First-principles data

An O atom (bonded to 2 In and 1 Ga; 2.90 Å from the defect) at an O vacancy holding one H (charge +1; as H on metal; the missing O was bonded to 1 In and 2 Ga; nearest metals Ga at 1.9 Å, In at 2.3 Å, Ga at 2.8 Å, In at 3.5 Å and In at 3.6 Å) in non-crystalline In-Ga oxide of metal composition In:Ga = 1:1 was studied in LAK on r2SCAN geometries (remark: such values missed their lab check; a learned potential made the glass), where its quadrupole coupling C_Q of ¹⁷O equals 2.97 MHz.
Within LAK on r2SCAN geometries, an O atom (bonded to 1 In and 3 Zn; 3.42 Å from the defect) at an O vacancy holding one H (charge +1; as H on metal; the missing O was bonded to 2 In and 2 Zn; nearest metals Zn at 1.9 Å, In at 2.3 Å, Zn at 2.6 Å, In at 2.7 Å and Zn at 3.1 Å) in non-crystalline In-Zn oxide of metal composition In:Zn = 1:2 (remark: such values missed their lab check; a learned potential made the glass) is found to have a quadrupole coupling C_Q of ¹⁷O of -1.11 MHz.